DFT (r2SCAN) run on V₂Ru₃In(112̄0) slab in P3̄m1, No. 164 finished: E_surf = 2.03 J m⁻²
DFT (r2SCAN) run on SrPd2In in Pnma, (111) surface (remark: perhaps lowered by a distortion) finished: E_surf = 0.88 J m⁻²
DFT (r2SCAN) run on half-Heusler MgNiSb(110) slab in F4̄3m, No. 216, NM calculation finished: E_surf = 1.10 J m⁻²
DFT (r2SCAN) run on Hf₂Co₇(131) slab in Fmmm, No. 69 finished: E_surf = 2.48 J m⁻²
DFT (r2SCAN) run on Sr3MnTiO7 in I4mm, (001) surface finished: E_surf = 0.69 J m⁻²
r²SCAN+rVV10 run on LiPbCl₃(130) slab in Cmcm, No. 63 finished: E_surf = 0.30 J m⁻²
DFT (r2SCAN) run on Gd₃Pd₄Zn₄(100) slab in Immm, No. 71 finished: E_surf = 1.27 J m⁻²
r²SCAN+rVV10 run on Cd3Se2S in P3m1, (01-14) surface finished: E_surf = 0.50 J m⁻²
DFT (r2SCAN) run on Li₃TmNi₈(101̄4) slab in R3m, No. 160, NM calculation finished: E_surf = 1.81 J m⁻²
DFT (r2SCAN) run on orthorhombic SiS2 in Ibam, (110) surface finished: E_surf = 0.03 J m⁻²
DFT (r2SCAN) run on Ti₂PdCu₂(013) slab in Immm, No. 71 finished: E_surf = 1.98 J m⁻²
r²SCAN+rVV10 run on PbTe₂(213) slab in I4/mcm, No. 140 finished: E_surf = 0.39 J m⁻²
DFT (r2SCAN) run on LiCuGe in P-6m2, (11-22) surface finished: E_surf = 0.75 J m⁻²
DFT (r2SCAN) run on alpha'-Sr₂SiO₄(010) slab in Pnma, No. 62 finished: E_surf = 0.93 J m⁻²
DFT (r2SCAN) run on Ca₃Si₈P₁₄(100) slab in P2₁/c, No. 14 finished: E_surf = 0.65 J m⁻²
DFT (r2SCAN) run on Y₃Cu₂(100) slab in P4/mbm, No. 127 finished: E_surf = 1.08 J m⁻²
DFT-LDA run on ScAuGe(101̄2) slab in P6₃mc, No. 186 finished: E_surf = 1.45 J m⁻²
DFT (r2SCAN) run on KAg₉Al₂(110) slab in I4₁/amd, No. 141 finished: E_surf = 0.76 J m⁻²
DFT (r2SCAN) run on MgMo₃S₄(010) slab in P1̄, No. 2 finished: E_surf = 0.37 J m⁻²
r²SCAN+rVV10 run on ZnIn2SnP4 in I-42m, (102) surface finished: E_surf = 0.91 J m⁻²
DFT (r2SCAN) run on Y3AlN2 in P63/mmc, (10-11) surface finished: E_surf = 1.24 J m⁻²
DFT (r2SCAN) run on BeSiAsP(110) slab in Cc, No. 9 finished: E_surf = 1.16 J m⁻²
r²SCAN+U run on Mg3Ni3MnO8 in R-3m, (0001) surface finished: E_surf = 2.16 J m⁻²
DFT (r2SCAN) run on NdTh in R-3m, (10-11) surface finished: E_surf = 1.06 J m⁻²